Crystal  Case  Functional  Remark  Result
initially clean m-HfO$_2$(001) with 8.5 HF/nm² adsorbed (rearranged structure)  1.05 nm² supercell  r²SCAN+rVV10  a rebuilt layer, which a real surface needn't reach  mean Bader charge before the modification (surface O bonded to 1 H of the added atoms) -1.27 e; mean Bader charge after the modification (surface O bonded to 1 H of the added atoms) -1.28 e; mean length of the intact back bonds to Hf before the modification (surface O bonded to 1 H of the added atoms) 1.955 Å; mean length of the intact back bonds to Hf after the modification (surface O bonded to 1 H of the added atoms) 2.089 Å
initially bare amorphous InGaZnO4, after replacing 6.0 O per nm² by 2 Cl each  1.16 nm² cell  r²SCAN+rVV10  a rebuilt layer, which a real surface needn't reach; one patch of a glass that a learned potential made  mean Bader charge before the modification (surface In bonded to 1 Cl of the added atoms) 1.92 e; mean Bader charge after the modification (surface In bonded to 1 Cl of the added atoms) 1.88 e; mean length of the intact back bonds to O before the modification (surface In bonded to 1 Cl of the added atoms) 2.130 Å; mean length of the intact back bonds to O after the modification (surface In bonded to 1 Cl of the added atoms) 2.129 Å
H-adsorbed TiN(100) (θ = 1.4 H/nm², initially adsorbate-free surface)  0.71 nm² supercell  r²SCAN+rVV10  -  mean Bader charge before the modification (surface Ti bonded to 1 H of the added atoms) 1.84 e; mean Bader charge after the modification (surface Ti bonded to 1 H of the added atoms) 1.92 e; mean length of the intact back bonds to N before the modification (surface Ti bonded to 1 H of the added atoms) 2.092 Å; mean length of the intact back bonds to N after the modification (surface Ti bonded to 1 H of the added atoms) 2.145 Å
clean (101) surface of anatase TiO$_2$ with 2.6 O nm⁻² exchanged for Cl at a ratio of 2 Cl per O  1.16 nm² supercell  r²SCAN+rVV10  -  mean Bader charge before the modification (surface Ti bonded to 1 Cl of the added atoms) 2.31 e; mean Bader charge after the modification (surface Ti bonded to 1 Cl of the added atoms) 2.29 e; mean length of the intact back bonds to O before the modification (surface Ti bonded to 1 Cl of the added atoms) 1.950 Å; mean length of the intact back bonds to O after the modification (surface Ti bonded to 1 Cl of the added atoms) 1.947 Å
silanol-terminated alpha-quartz SiO$_2$ (0001) surface (9.7 geminal OH/nm²) after a HF uptake of 1.4 molecules/nm²  1.44 nm² supercell  r²SCAN+rVV10  -  mean Bader charge before the modification (surface Si bonded to 1 F of the added atoms) 3.35 e; mean Bader charge after the modification (surface Si bonded to 1 F of the added atoms) 3.36 e; mean length of the intact back bonds to O before the modification (surface Si bonded to 1 F of the added atoms) 1.620 Å; mean length of the intact back bonds to O after the modification (surface Si bonded to 1 F of the added atoms) 1.609 Å
HF/β-Si$_3$N$_4$(10$\bar{1}$0) (0.8 molecules nm⁻² adsorbed on the clean surface)  1.32 nm² supercell  r²SCAN+rVV10  a rebuilt layer, which a real surface needn't reach  mean Bader charge before the modification (surface Si bonded to 1 F of the added atoms) 3.12 e; mean Bader charge after the modification (surface Si bonded to 1 F of the added atoms) 3.27 e; mean length of the intact back bonds to N before the modification (surface Si bonded to 1 F of the added atoms) 1.644 Å; mean length of the intact back bonds to N after the modification (surface Si bonded to 1 F of the added atoms) 1.716 Å
hydroxylated rutile SnO2(110), with 4.7 terminal OH and 4.7 bridging OH per nm², after adsorbing 4.7 HCl per nm²  1.29 nm² supercell  r²SCAN+rVV10  sensitive to the slab's thickness  mean Bader charge before the modification (lifted surface O bonded to 1 H of the added atoms) -1.24 e; mean Bader charge after the modification (lifted surface O bonded to 1 H of the added atoms) -1.19 e
rearranged fluorine-terminated β-Ga$_2$O$_3$(010) slab (terminal and bridging F) after HF adsorption at 1.5 molecules nm⁻²  1.37 nm² supercell  r²SCAN+rVV10  a rebuilt layer, which a real surface needn't reach  mean Bader charge before the modification (surface O bonded to 1 H of the added atoms) -1.32 e; mean Bader charge after the modification (surface O bonded to 1 H of the added atoms) -1.31 e; mean length of the intact back bonds to Ga before the modification (surface O bonded to 1 H of the added atoms) 1.873 Å; mean length of the intact back bonds to Ga after the modification (surface O bonded to 1 H of the added atoms) 1.875 Å
bare Ir(111) following chlorine adsorption, 7.9 × 10¹⁴ cm⁻² Cl added  0.76 nm² supercell  r²SCAN+rVV10  -  mean Bader charge before the modification (surface Ir bonded to 1 Cl of the added atoms) -0.07 e; mean Bader charge after the modification (surface Ir bonded to 1 Cl of the added atoms) 0.14 e; mean length of the intact back bonds to Ir before the modification (surface Ir bonded to 1 Cl of the added atoms) 2.699 Å; mean length of the intact back bonds to Ir after the modification (surface Ir bonded to 1 Cl of the added atoms) 2.700 Å
I-adsorbed NiAl(110) (θ = 13.0 I/nm², initially adsorbate-free surface)  0.92 nm² supercell  r²SCAN+rVV10  a rebuilt layer, which a real surface needn't reach  mean Bader charge before the modification (lifted surface Ni bonded to 4 I of the added atoms) -1.80 e; mean Bader charge after the modification (lifted surface Ni bonded to 4 I of the added atoms) 0.53 e
bare Ag(100) following bromine adsorption, 9.0 × 10¹⁴ cm⁻² Br added  1.33 nm² supercell  r²SCAN+rVV10  a rebuilt layer, which a real surface needn't reach  mean Bader charge before the modification (lifted surface Ag bonded to 4 Br of the added atoms) -0.02 e; mean Bader charge after the modification (lifted surface Ag bonded to 4 Br of the added atoms) 0.47 e; mean length of the intact back bonds to Ag before the modification (lifted surface Ag bonded to 4 Br of the added atoms) 2.883 Å; mean length of the intact back bonds to Ag after the modification (lifted surface Ag bonded to 4 Br of the added atoms) 2.916 Å
hydroxylated hexagonal La$_2$O$_3$(0001) (rearranged, surface OH) with 0.8 HCl/nm² adsorbed  1.20 nm² supercell  r²SCAN+rVV10  -  mean Bader charge before the modification (surface La bonded to 1 Cl of the added atoms) 2.10 e; mean Bader charge after the modification (surface La bonded to 1 Cl of the added atoms) 2.12 e; mean length of the intact back bonds to O before the modification (surface La bonded to 1 Cl of the added atoms) 2.461 Å; mean length of the intact back bonds to O after the modification (surface La bonded to 1 Cl of the added atoms) 2.501 Å
initially bare Ge(100), with buckled dimers (p(2×2)), after adsorbing 9.4 O per nm²  1.28 nm² cell  r²SCAN+rVV10  a rebuilt layer, which a real surface needn't reach  mean Bader charge before the modification (surface Ge bonded to 2 O of the added atoms) 0.02 e; mean Bader charge after the modification (surface Ge bonded to 2 O of the added atoms) 1.26 e; mean length of the intact back bonds to Ge before the modification (surface Ge bonded to 2 O of the added atoms) 2.477 Å; mean length of the intact back bonds to Ge after the modification (surface Ge bonded to 2 O of the added atoms) 2.490 Å
AlN(0001) (0.75 ML NH$_2$ and 0.25 ML NH$_3$ filling the Al top sites) + 8.0 HF adsorbed per nm²  1.00 nm² supercell  r²SCAN+rVV10  the polar slab has an unscreened field  mean Bader charge before the modification (surface Al bonded to 1 F of the added atoms) 2.50 e; mean Bader charge after the modification (surface Al bonded to 1 F of the added atoms) 2.53 e; mean length of the intact back bonds to N before the modification (surface Al bonded to 1 F of the added atoms) 1.894 Å; mean length of the intact back bonds to N after the modification (surface Al bonded to 1 F of the added atoms) 1.888 Å
surface formed by adsorbing H atoms on bare bixbyite In$_2$O$_3$(111) at an areal density of 13.5 nm⁻²  1.78 nm² supercell  r²SCAN+rVV10  a rebuilt layer, which a real surface needn't reach; electrons probably enter the slab's conduction band, so it's sensitive to the cell and method  mean Bader charge before the modification (surface In bonded to 1 H of the added atoms) 1.90 e; mean Bader charge after the modification (surface In bonded to 1 H of the added atoms) 1.76 e; mean length of the intact back bonds to O before the modification (surface In bonded to 1 H of the added atoms) 2.158 Å; mean length of the intact back bonds to O after the modification (surface In bonded to 1 H of the added atoms) 2.206 Å
silicon (100)-(2×1) with a single hydrogen on each dimer atom, after 0.8 H per nm² are replaced by iodine  1.18 nm² supercell  r²SCAN+rVV10  -  mean Bader charge before the modification (surface Si bonded to 1 I of the added atoms) 0.68 e; mean Bader charge after the modification (surface Si bonded to 1 I of the added atoms) 0.35 e; mean length of the intact back bonds to Si before the modification (surface Si bonded to 1 I of the added atoms) 2.373 Å; mean length of the intact back bonds to Si after the modification (surface Si bonded to 1 I of the added atoms) 2.371 Å